We ran DFT (r2SCAN) on MgAl2Ge2 (P-3m1) and found that its magnesium electric field gradient (Vzz) is 0.08 ×10²¹ V/m², its Mg quadrupolar asymmetry parameter ηQ is 0.00, its absolute value of the nuclear quadrupole coupling constant of magnesium is 0.369 MHz, its highest zero-field quadrupole resonance frequency of the Mg nuclei is 0.111 MHz, its aluminum electric field gradient (Vzz) is 0.56 ×10²¹ V/m² and its Al quadrupolar asymmetry parameter ηQ is 0.00.
We ran r²SCAN+U on NiP2O7 (R-3, #148) and found that its band gap pressure coefficient is 24.8 meV/GPa, its calculated derivative of the band gap with respect to ln V is -2.08 eV, its calculated derivative of the smallest direct gap with respect to ln V is -2.54 eV and its inverse volume compressibility is 84.0 GPa.